Calculated properties

We ran r2SCAN+rVV10 on a sheet of Bi3SbTe6 (space group Pm) (1 layer) and found that its conduction band minimum below the vacuum level is 4.32 eV.

When a (001)-oriented perovskite CdSnO3 surface (5.6 Å slab) is calculated with PBE, the IP is 6.25 eV.

We ran PET-OMat-S (machine-learned potential) on PdNi (space group Pmmn) and found that its lowest zone-centre optic mode frequency (negative when imaginary) is 114.5 cm⁻¹.

When the (110) surface of SnSiGe2 (space group I-42d) (6.3 Å film, hydrogen-capped) is calculated with r2SCAN, the calculated smallest valence-to-conduction band gap at the same k-point is 1.683 eV.